Computed values

Calculations on BaRh2(011) surface (space group Imma, orthorhombic) with r2SCAN yield a work function of 1.99 eV.
With band alignment in G0W0 (on r2SCAN's bands), we obtain for the (0001) surface of Pb2TeI2 (space group P-3m1) an ionisation energy by G0W0 at the most stable face of 6.65 eV and an electron affinity by G0W0 of 4.43 eV.
Calculations on DyNiSb2 (space group P4/nmm, tetragonal) with r2SCAN yield a density of 8.75 g/cm³, an energy above competing phases of 62 meV/atom and a states at Fermi level of 0.55 per eV per atom.
With r2SCAN, we obtain for B2CeOs2Rh(010) surface (space group Cmmm, orthorhombic) (terminated at a different atomic plane) a surface energy of 2.22 J/m².
Calculations on S on Cl's site in orthorhombic CsPbCl3 (space group Pnma) with r2SCAN+rVV10 yield a defect's Huang-Rhys factor of 56.0 and a room-temperature width of the emission band of 0.52 eV.
With r2SCAN+rVV10, we obtain for Ba3OPd (space group R-3, rhombohedral) a density of 5.56 g/cm³ and a cohesive energy of 4.03 eV/atom.
Calculations on BaZnCl4 (space group Pnna) with r2SCAN yield a net moment of 0.00 μB per atom.
Calculations on N3Th2V (space group Immm, orthorhombic) with r2SCAN yield a net moment of 0.00 μB per atom.